Q: What does transition-state theory on r2SCAN+rVV10 give for the reaction MoCl5 → MoCl5* (between the inhibitors) at a full inhibitor layer of methanethiol (bound by MeSH → CH3S* + ½ H2; 6.2 per nm²), less one molecule per cell, on bare TiN(100) (1.78 nm² cell, gas at 10 Pa) (remark: not checked against measurements; from a constrained structure, not a true saddle; its electronic state is in doubt; the adsorbed precursor is ionized, so this holds only at about one per cell; the top may be a constrained point on the way into the layer; with estimated vibrations)?
A: The log10 of the forward prefactor in s⁻¹ at 400 °C, with the adsorbed state as the initial state is 12.2 and the log k (base 10, k in s⁻¹) for the surface reaction from the adsorbed state at 400 °C is 11.7.

Q: What does transition-state theory on r2SCAN+rVV10 give for the reaction [C6H6N]* + CoCp2 → C5H5* + [C6H6N]Co(C5H5) (CoCp2 = bis(cyclopentadienyl)cobalt) at a full inhibitor layer of aniline (bound by aniline → C6H6N* + ½ H2; 5.4 per nm²), less one molecule per cell, on Cu(111) (clean surface) (1.48 nm² cell, gas at 10 Pa) (remark: not checked against measurements; a lower path may exist; an inhibitor lifts off the surface, over an unknown barrier; from a constrained structure, not a true saddle; with estimated vibrations)?
A: The log10 of the forward prefactor in s⁻¹ at 250 °C, with the adsorbed state as the initial state is 11.2 and the log k (base 10, k in s⁻¹) for the surface reaction from the adsorbed state at 250 °C is -22.6.

Task: estimate the transition-state theory on r2SCAN+rVV10 result for the reaction [C2H3O2]* + Hf(NMe2)4 → NMe2* + [C2H3O2]Hf(NMe2)3* (Hf(NMe2)4 = tetrakis(dimethylamido)hafnium) at a full inhibitor layer of acetic acid (bound by AcOH + OH* → C2H3O2* + H2O; 4.5 per nm²), less one molecule per cell, on hydroxylated m-ZrO2(-111) with 4.5 × 10¹⁴ bridging OH/cm² (1.33 nm² cell, gas at 10 Pa) (remark: not checked against measurements; an unconfirmed saddle; with estimated vibrations).
Answer: log10 of the forward prefactor in s⁻¹ at 250 °C, with the adsorbed state as the initial state 13.1 and log k (base 10, k in s⁻¹) for the surface reaction from the adsorbed state at 250 °C 1.0

Q: What does transition-state theory on r2SCAN+rVV10 give for the reaction HfCp(NMe2)3 → Hf(C5H5)(NMe2)2* + NMe2* (HfCp(NMe2)3 = (cyclopentadienyl)tris(dimethylamido)hafnium) at a full inhibitor layer of hexanethiol (bound by HexSH → C6H13S* + ½ H2; 5.7 per nm²) on Ru(0001) (clean surface) (1.57 nm² cell, gas at 10 Pa) (remark: not checked against measurements; a structure isn't fully relaxed; a surface atom is drawn up, over an unknown barrier; from a constrained structure, not a true saddle; the inhibitors move aside, over an unknown barrier; with estimated vibrations)?
A: The log10 of the forward prefactor in s⁻¹ at 250 °C, with the adsorbed state as the initial state is 8.4 and the log k (base 10, k in s⁻¹) for the surface reaction from the adsorbed state at 250 °C is -60.4.

Task: estimate the transition-state theory on r2SCAN+rVV10 result for the reaction O-[C3H9Si]* + Hf(NMe2)4 → O-Hf(NMe2)3* + [C3H9Si]NMe2 (Hf(NMe2)4 = tetrakis(dimethylamido)hafnium) at a full inhibitor layer of methoxytrimethylsilane (bound by SiMe3(OMe) + H* → SiC3H9* + CH4O; 2.5 per nm²) on a-HfO2 slab with 6.7 surface OH per nm² (1.19 nm² cell, gas at 10 Pa) (remark: not checked against measurements; an unconfirmed saddle; one patch of a glass that a learned potential made; other bonds change too; with estimated vibrations).
Answer: log10 of the forward prefactor in s⁻¹ at 250 °C, with the adsorbed state as the initial state 7.2 and log k (base 10, k in s⁻¹) for the surface reaction from the adsorbed state at 250 °C -10.3

Q: What does transition-state theory on r2SCAN+rVV10 give for the reaction triazole → C2H2N3* + H* (by N-H scission, opening one of the surface's Si-O bonds; triazole = 1,2,4-triazole) on a-SiO2 slab with 4.1 surface OH per nm² (1.45 nm² cell, gas at 10 Pa) (remark: this method missed its lab check on sticking probabilities; one patch of a glass that a learned potential made; the slab has a lower form; with estimated vibrations)?
A: The log10 of the forward prefactor in s⁻¹ at 250 °C, with the adsorbed state as the initial state is 11.4 and the log k (base 10, k in s⁻¹) for the surface reaction from the adsorbed state at 250 °C is -3.4.

Q: What does transition-state theory on r2SCAN+rVV10 give for the reaction Ta(NMe2)5 → Ta(NMe2)4* + NMe2* (Ta(NMe2)5 = pentakis(dimethylamido)tantalum) at a full inhibitor layer of aniline (bound by aniline → C6H6N* + ½ H2; 2.0 per nm²) on W(110) (clean surface) (1.48 nm² cell, gas at 10 Pa) (remark: not checked against measurements; with estimated vibrations)?
A: The log10 of the forward prefactor in s⁻¹ at 250 °C, with the adsorbed state as the initial state is 9.6 and the log k (base 10, k in s⁻¹) for the surface reaction from the adsorbed state at 250 °C is -5.2.

Q: What does transition-state theory on r2SCAN+rVV10 give for the reaction O-H* + MoCl5 → O-MoCl4* + HCl at a full inhibitor layer of benzenethiol (bound by PhSH + OH* → C6H5S* + H2O; 2.7 per nm²), less one molecule per cell, on a-Al2O3 slab with 7.2 surface OH per nm² (1.11 nm² cell, gas at 10 Pa) (remark: not checked against measurements; one patch of a glass that a learned potential made; the slab has a lower form; with estimated vibrations)?
A: The log10 of the forward prefactor in s⁻¹ at 400 °C, with the adsorbed state as the initial state is 13.2 and the log k (base 10, k in s⁻¹) for the surface reaction from the adsorbed state at 400 °C is 2.8.

Q: What does transition-state theory on r2SCAN+rVV10 give for the reaction Mo(PhEt)2 → C16H19Mo* + H* (by C-H scission; Mo(PhEt)2 = bis(ethylbenzene)molybdenum) at a full inhibitor layer of butylphosphonic acid (bound by BuPO3H2 → PC4H10O3* + ½ H2; 5.9 per nm²) on Mo(110) (clean surface) (1.54 nm² cell, gas at 10 Pa) (remark: not checked against measurements; from a constrained structure, not a true saddle; the inhibitors move aside, over an unknown barrier; with estimated vibrations)?
A: The log10 of the forward prefactor in s⁻¹ at 250 °C, with the adsorbed state as the initial state is 12.5 and the log k (base 10, k in s⁻¹) for the surface reaction from the adsorbed state at 250 °C is -90.1.

Q: What does transition-state theory on r2SCAN+rVV10 give for the reaction Ru(tmm)(CO)3 → Ru(tmm)(CO)2* + CO (Ru(tmm)(CO)3 = tricarbonyl(trimethylenemethane)ruthenium) on a-TiO2 slab with 4.1 surface OH per nm² (1.46 nm² cell, gas at 10 Pa) (remark: this method missed its lab check on sticking probabilities; a lower path may exist; one patch of a glass that a learned potential made; with estimated vibrations)?
A: The log10 of the forward prefactor in s⁻¹ at 250 °C, with the adsorbed state as the initial state is 12.4 and the log k (base 10, k in s⁻¹) for the surface reaction from the adsorbed state at 250 °C is -4.8.

Task: estimate the transition-state theory on r2SCAN+rVV10 result for the reaction N-H* + HfCp(OMe)3 → N-Hf(OMe)3* + CpH (HfCp(OMe)3 = (cyclopentadienyl)trimethoxohafnium) on a-Si3N4 with 4.3 NH2/nm² and 4.3 NH/nm² (1.16 nm² cell, gas at 10 Pa) (remark: this method missed its lab check on sticking probabilities; its edge-sharing tetrahedra may be unusually reactive; one patch of a glass that a learned potential made; the slab has a lower form; with estimated vibrations).
Answer: log10 of the forward prefactor in s⁻¹ at 250 °C, with the adsorbed state as the initial state 13.3 and log k (base 10, k in s⁻¹) for the surface reaction from the adsorbed state at 250 °C 1.7

Task: estimate the transition-state theory on r2SCAN+rVV10 result for the reaction RuCp2 → Ru(C5H5)* + C5H5* (RuCp2 = bis(cyclopentadienyl)ruthenium) on OH-covered Cu2O(100) (5.6 bridging OH per nm²), a model for native Cu oxide (1.43 nm² cell, gas at 10 Pa) (remark: this method missed its lab check on sticking probabilities; with estimated vibrations).
Answer: log10 of the forward prefactor in s⁻¹ at 250 °C, with the adsorbed state as the initial state 12.8 and log k (base 10, k in s⁻¹) for the surface reaction from the adsorbed state at 250 °C -12.2